DFT results

Si, C–Sn defect pair (Cᵢ–Sn(Si)), charge -1, spin 1/2, about Cs symmetry, nucleus: Si with 1 C at 1.79 Å, 2 Si at 2.31 Å and 1 Sn at 2.62 Å, 2.67 Å from the atom with the most spin by DD-PBE0 on HSE06 geometries (remark: probably depends on the cell's size) -> net spin on the atom (in its Voronoi cell) 0.029 electrons
tetragonal (P42/nmc) ZrO2 with Ge on 3.12% of the cation sites and uncompensated vacancies on 1.56% of the O sites, stress-free, one quasi-random Zr31GeO63 cell by r2SCAN+rVV10 -> mean Bader charge of Ge 1.34 e, mean Bader charge of Zr 2.69 e, mean Bader charge of O -1.35 e
*MoOBr → *MoO + *Br over Mo(110) by rev-vdW-DF2 (remark: this method missed its lab check) -> activation barrier from the adsorbed reactant 0.31 eV
zinc-blende GaP [F-43m], C on P's site by DD-RSH-CAM (remark: this method missed its lab check) -> highest stable charge 0.00 e, lowest stable charge -1 e
isolated neutral Cl–Cd atom pair, lowest electronic state found, classical scattering by the repulsive part of the potential, by centre-of-mass energy by scalar-relativistic MP2 (remark: not checked against measurements) -> momentum-transfer cross section (at 100 eV) 4.01 Å², momentum-transfer cross section (at 300 eV) 2.44 Å², momentum-transfer cross section (at 1000 eV) 1.31 Å²
the aqueous cleavage of the Si-N bond of SiF3-NHSiH3 (a cluster model of silicon nitride) by water (helped by HF), 3 further explicit waters, etchant at 1 mol/L, an alternative to the lowest path found, associative path by r2SCAN-D4/SMD//B3LYP-D4 (remark: this method missed its lab check; rough, as a constrained structure stands in for a saddle; ωB97M-V's Si-N barriers are far below those from measured etch rates) -> Gibbs energy barrier at 25 °C (largest rise from the reactants or any minimum reached first) 71.1 kJ/mol
interstitial B at the (114)[1-10] symmetric tilt grain boundary in C11b MoSi2, one solute atom per 0.81 nm² by RPBE (remark: not checked against measurements) -> segregation energy from an interstitial site in bulk MoSi2 (negative if bound) (most stable site) -1.69 eV
the gas-phase dissociation Cr(CO)4 → Cr(CO)3 + CO by B2GP-PLYP-D3(BJ)//ωB97X-D3(BJ) (remark: not checked against measurements; the double hybrid and the other functionals disagree; a ground state's spin is unsure) -> bond dissociation energy at 0 K 2.88 eV
amorphous In-Zn-O with In:Zn = 1:5, Zn atom (bonded to 4 O; 3.57 Å from the defect) at interstitial H (charge +1; as a hydroxyl; nearest metals Zn at 2.4 Å, Zn at 2.5 Å, Zn at 2.6 Å, Zn at 2.6 Å and Zn at 2.7 Å) by r2SCAN meta-GGA (remark: such values missed their lab check; a learned potential made the glass; includes a lasting rearrangement of the glass) -> quadrupole coupling C_Q of ⁶⁷Zn 9.0 MHz, field-gradient asymmetry η 0.58
interstitial C at the coincidence interface of Si-terminated CoSi2(111) with Ti(0001), one solute atom per 0.86 nm², matched at 7:12 surface cells, rotated by 10.9°, Ti strained by -2.2% and -2.2% by DFT (PBEsol) (remark: the same calculation in r2SCAN missed its lab check; an idealized interface, with no sites tried inside the Ti; the partner has distorted; the fracture surfaces are metastable; the interface was relaxed in a higher electronic state; the conductor would break within itself first) -> Rice-Wang change in the work of separation per solute atom (negative if embrittling) (solute on the Ti fracture surface) 0.38 eV
the gas-phase reaction Ta(tBu)F4 → TaHF4 + Me2C=CH2 by CCSD(T)//PBE0-D3(BJ) (remark: not checked against measurements) -> activation enthalpy at 298 K (one step) 136.8 kJ/mol
amorphous Si3N4 with 4.3 NH2 and 4.3 NH per nm², reaction N-H* + TiI4 → N-TiI3* + HI, 1.16 nm² cell by optB88-vdW//r2SCAN+rVV10 (remark: not checked against measurements; its edge-sharing tetrahedra may be unusually reactive; one patch of a glass that a learned potential made; other bonds change too; the adsorbed by-product has given its proton to another atom; the slab has a lower form) -> reaction energy (from the separated reactants to the adsorbed products) -1.50 eV, desorption energy of the gaseous product 1.00 eV
reaction Al(acac)Cl* → Al(acac)* + Cl* on Al-terminated θ-CuAl2(001), acac: acetylacetonate by optB88-vdW//rev-vdW-DF2 (remark: the same calculation in rev-vdW-DF2 missed its lab check; the surface itself rearranges) -> activation barrier from the adsorbed reactant 1.00 eV
zinc blende GeSi, Ge-site Fe (Fe(Ge)), ordered model, charge -1, 1 unpaired electron, no free-carrier scattering by PBEsol (partly with r2SCAN force constants) + T-matrix and Boltzmann transport (remark: the same calculation in r2SCAN missed its lab check on dopants that give free carriers; leaves out scattering by the defect's spin or reorientation; rough, as its electronic state depends on the k-points; the real, disordered material conducts heat much less well) -> threshold defect concentration (lowering the lattice thermal conductivity at 300 K by 10%) 7.8e+17 cm⁻³, threshold defect concentration (lowering the lattice thermal conductivity at 300 K by 50%) 2.3e+19 cm⁻³
gaseous cyclo[CH(SiI3)CHCHCHCH] by PBE0-D3(BJ) -> longest C-C distance 1.48 Å
nitrided SiO2 on Si0.75Ge0.25(110) strained to Si, O atom (bonded to 2 Si at 1.62 to 1.66 Å with an angle of 135°; 0.2 Å into the amorphous SiO2 from the interface) in a stack by r2SCAN ΔSCF on HSE06 geometries (remark: atoms' shifts narrowly missed their lab check; one small model of the interface) -> core-level O 1s binding-energy shift (relative to the mean line inside the amorphous SiO2) -0.99 eV
gaseous ZrCl4(OH2), name: aquatetrachlorozirconium by binary-encounter-Bethe (BEB) theory on Hartree-Fock orbitals with an ωB97M-V threshold (remark: not checked against measurements; Hartree-Fock's electronic state may differ from DFT's) -> electron-impact ionization rate coefficient (Maxwellian electrons, kT = 2 eV) 2.6e-16 m³/s, electron-impact ionization rate coefficient (Maxwellian electrons, kT = 3 eV) 2.7e-15 m³/s, electron-impact ionization rate coefficient (Maxwellian electrons, kT = 5 eV) 2.1e-14 m³/s, electron-impact ionization rate coefficient (Maxwellian electrons, kT = 10 eV) 1.2e-13 m³/s
hydroxylated monoclinic ZrO₂ (1̄11) surface with a bridging OH density of 4.5 nm⁻², reaction O-H* + Zr(NMe2)4 → O-Zr(NMe2)3* + HNMe2 (Zr(NMe2)4 = tetrakis(dimethylamido)zirconium), 1.33 nm² cell by optB88-vdW//r2SCAN+rVV10 (remark: r2SCAN+rVV10 missed its lab check on barriers; a lower path may exist; includes a rearrangement of the surface) -> activation barrier (from the adsorbed state) 0.49 eV
the reaction CHNH* → HCN* + H* on N-terminated ε-TaN(10-11) by r2SCAN+rVV10//rev-vdW-DF2 (remark: not checked against measurements) -> reaction energy (each species adsorbed separately) -0.49 eV
the first transition state in the aqueous cleavage of the Si-O bond of Si(OSiH3)F2-OSiH3 (a cluster model of SiO2) by F⁻, 3 further explicit waters, etchant at 1 mol/L, associative path; at this point: Si-F forms by B3LYP-D4/C-PCM -> Si-O distance (bond to the leaving group) 1.610 Å, magnitude of the imaginary frequency 143 cm-1, Si-F distance (forming bond) 2.358 Å, angle between the forming bond and the bond to the leaving group 81 degrees
reaction SiClBrI₂(g) + e⁻ → SiBrI₂⁺(g) + Cl(g) + 2e⁻ by ωB97M-V//ωB97X-D3(BJ) (remark: not checked against measurements) -> thermochemical threshold energy at 0 K 11.73 eV
aqueous cleavage of the Sn-O bond of Sn(OH)3-OIn(OH)2(H2O) (a cluster model of an oxide of In, Ga, Zn or Sn, such as IGZO or ITO) by HF with H3O⁺, 3 further explicit waters, etchant at 1 mol/L, its parts already together, a path on which the metal first binds the new group by B3LYP-D4/C-PCM (remark: this method missed its lab check; the metal has fewer neighbors than in many solids, so may react far more easily than its film; the metal may hold too few waters; ωB97M-V's barriers on metals are below measured ones; forms with a further bridge, which can be much lower, were left out) -> Gibbs energy rise at 25 °C (between the two points that set ωB97M-V's barrier) 51.8 kJ/mol
O₂ interstitial in amorphous InGaZnO₄ with a low mass density of 4.75 g cm⁻³, at a site beside a void where it rests at charge 0 as a triplet O2 molecule, with O bonded to no metal, and O bonded to no metal, Fermi level at the conduction band minimum, against O2 gas by DD-PBE0 (remark: a learned potential made the glass; not checked against measurements, and a related check on crystals missed; without dispersion; one site in one model) -> formation energy (charge 0) -0.02 eV, formation energy (charge -1) -0.65 eV, formation energy (charge -2) -1.06 eV
Ru2Si [Pnma], free-standing 0.4 nm thick (010) film, 2 atomic layers, 300 K, current along [100] by PBEsol on rescaled r2SCAN geometries (remark: not checked against measurements; very sensitive to the Fermi level) -> ballistic conductance per width 2.87 G₀/nm, ballistic conductance per cross-sectional area 0.557 ×10¹⁵ S/m², ratio to the bulk's ballistic conductance per area 1.08, ratio to the bulk's conductivity (at the same constant relaxation time) 1.12
atomic O adsorbed on bare NiSi(010), in the setting Pnma, whose b is the shortest axis, coverage 0.89 per nm² by vdW-DF2 (remark: may include a relaxation of the slab itself; the thin slab distorts; the surface is metastable, as it has a lower form; a bond of the surface opens) -> shortest bond from adsorbate O to surface Si 1.72 Å
gas-phase ion-pair formation e⁻ + Ir(EtCp)(C2H4) → Ir(EtCp)⁻ + C2H4⁺ + e⁻ by r2SCAN-D4//ωB97X-D3(BJ) (remark: not checked against measurements) -> thermochemical threshold energy at 0 K 12.05 eV
amorphous In-Ga-Zn-O (In:Ga:Zn = 3:1:1), O atom (bonded to 2 In and 2 Zn; 3.09 Å from the defect) at interstitial H (charge -1; as H on metal; nearest metals In at 1.8 Å, Zn at 1.9 Å, Ga at 2.7 Å, In at 2.9 Å and In at 3.3 Å) by LAK on r2SCAN geometries (remark: such values missed their lab check; a learned potential made the glass; usually not the lowest form at this charge) -> quadrupole coupling C_Q of ¹⁷O 2.87 MHz
Ruddlesden-Popper Ca4Ti3O10, stress-free, space group P21/c, the ideal Ruddlesden-Popper cell's axes a ≤ b, single domain at 0 K and fixed strain by r2SCAN+rVV10 with PBEsol's Born charges and ε∞ (remark: this method missed its lab check; the Ruddlesden-Popper cell can't hold tilts that may lower it) -> lowest principal static permittivity 33.7, middle principal static permittivity 157, highest principal static permittivity 176
Si(111)/SiO₂ interface, Si dangling bond (backed by three Si, a centre of the Pb family) near the interface, 0.8 Å into the Si from interface 2 by TASK (remark: one site in one model; the same calculation in HSE06 failed its lab check) -> effective correlation energy U (charge 0) 0.94 eV
short-circuited Pt(001)/PbTiO₃(001)/Pt(001) capacitor with a tetragonal P4mm film, 17 cation planes thick, ending in PbO, fcc Pt strained to fit the film, abrupt single-domain model, with Sr in place of all the outermost cations at its top interface, at the top electrode by LDA on r2SCAN+rVV10 geometries (remark: the same calculation in r2SCAN+rVV10 missed its lab check; carriers spilled into the film in r2SCAN+rVV10, so barriers and fields reflect a pinned band edge, not the interface; includes any change in the interface's bonding) -> change in the electron barrier on polarization switching (pointing away from the electrode minus toward it) 1.59 eV
hexagonal Al₅W (101̄1) [#182], outer planes as cut: Al/Al/Al/Al at depths of 0.0/0.3/0.6/0.9 Å, number 1 by rising energy of 2 such terminations, which differ deeper down by rev-vdW-DF2 (remark: not checked against measurements) -> work function 4.49 eV
bare Cu(111) slab, S atom (in OS; bonded to O, and to 2 Cu of the surface) of reacted SOCl2 (split into OS (on Cu) and 2 × Cl (on Cu)), coverage 1.14 per nm² by r2SCAN ΔSCF on r2SCAN+rVV10 geometries (remark: other products may be lower) -> core-level S 2p3/2 binding energy (from the Fermi level, calibrated to one measured line) 162.19 eV